Simulation summary

Formula; Case; Theory; Remark; Result
(2×1)-reconstructed Si0.5Ge0.5(100) with each dimer atom capped by one Cl; reaction Cl* + Ge2H6 → H* + GeH2(GeH3)Cl, A = 1.22 nm² per cell; ωB97M-V//r2SCAN+rVV10; "r2SCAN+rVV10 missed its lab check on barriers; a lower path may exist; a lower, reacted state exists; one random arrangement of the alloy"; energy barrier with respect to the adsorbed state 1.49 eV
(110) face of silicon in which every outermost atom carries one hydrogen atom; reaction Si-H* + BCl3 → Si-Cl* + BHCl2, A = 1.25 nm² per cell; ωB97M-V//r2SCAN+rVV10; r2SCAN+rVV10 missed its lab check on barriers; "energy barrier with respect to the adsorbed state 1.09 eV; ETS relative to the separated reactants 0.75 eV"